[r2SCAN+rVV10] KAgPuTe3 (Cmcm): electron effective mass along [001] = 4.0 m_0, electron mass parallel to the a-axis = 4.2 m_0
[r2SCAN+rVV10] RbHS3 (P21, monoclinic): effective mass of electrons along the crystallographic b axis = 2.1 m_0, electron effective mass in a direction tilted 3 degrees from the c axis = 2.7 m_0, conduction-band effective mass 3° off the bc-plane normal = 5.0 m_0
[r2SCAN+rVV10] potassium barium vanadium sulfide KBaVS4 (P21/m, monoclinic): effective mass of electrons along the crystallographic b axis = 1.1 m_0, electron effective mass along a direction 8° from the reciprocal axis c* = 3.1 m_0, conduction-band effective mass at 8° from the a axis = 4.1 m_0
[r2SCAN+U] yttrium chromium tantalum oxide YCrTaO6 (P-31c, trigonal): electron effective mass in the ab plane = 1.6 m_0, electron effective mass along [001] = 2.6 m_0
[r2SCAN+rVV10] RbK3Ag2Sb2 (Pm): effective mass of electrons along the crystallographic b axis = 0.21 m_0, effective electron mass at 9° to the [10−1] direction = 0.70 m_0, effective electron mass at 11° to the [101] direction = 0.90 m_0
[r2SCAN] CaMn2AsN (Cmcm): electron effective mass along [001] = 0.63 m_0, electron mass parallel to the a-axis = 0.85 m_0, effective mass of electrons along the crystallographic b axis = 8.3 m_0
[r2SCAN] kesterite Ag2ZnGeS4 (I-4): electron effective mass in the ab plane = 0.20 m_0, electron effective mass along [001] = 0.19 m_0
[r2SCAN+rVV10] rubidium silver aluminum arsenide Rb2AgAlAs2 (Ibam, orthorhombic): electron effective mass along [001] = 0.14 m_0, electron mass parallel to the a-axis = 0.18 m_0, effective mass of electrons along the crystallographic b axis = 0.18 m_0
[r2SCAN+rVV10] MgSb2F12 (magnesium hexafluoroantimonate) (C2, monoclinic): effective electron mass at 21° to the [101] direction = 0.76 m_0, m_e* perpendicular to that axis = 0.78 m_0
[r2SCAN] sodium copper scandium chloride NaCuScCl5 (C2/c, monoclinic): electron effective mass in a direction tilted 4 degrees from the c axis = 1.1 m_0, conduction-band effective mass 4° off the bc-plane normal = 2.5 m_0, effective mass of electrons along the crystallographic b axis = 3.5 m_0
[r2SCAN+U] YCoFeO5 (P21/c): electron effective mass in a direction tilted 11 degrees from the c axis = 6.8 m_0, conduction-band effective mass 11° off the bc-plane normal = 32 m_0
[r2SCAN+U] Ca2MnO3 (P-3m1): electron effective mass in the ab plane = 0.81 m_0, electron effective mass along [001] = 0.95 m_0
[r2SCAN+rVV10] lead bismuth selenide Pb7Bi4Se13 (C2/m, monoclinic): effective mass of electrons along the crystallographic b axis = 0.11 m_0, electron mass parallel to the a-axis = 0.16 m_0, m_e* (⊥ ab) = 26 m_0
[r2SCAN] magnesium hafnium zirconium nitride Mg3Hf2ZrN6 (C2/m, monoclinic): electron mass parallel to the a-axis = 0.36 m_0, effective mass of electrons along the crystallographic b axis = 0.37 m_0, m_e* (⊥ ab) = 0.41 m_0
[r2SCAN] BaZr4(AsO4)6 (R-3, rhombohedral): electron effective mass in the ab plane = 2.3 m_0, electron effective mass along [001] = 15 m_0
[r2SCAN+U] Ni2CoO2(BO3) (Pbam, orthorhombic): effective mass of electrons along the crystallographic b axis = 0.90 m_0, electron mass parallel to the a-axis = 5.2 m_0, electron effective mass along [001] = 5.4 m_0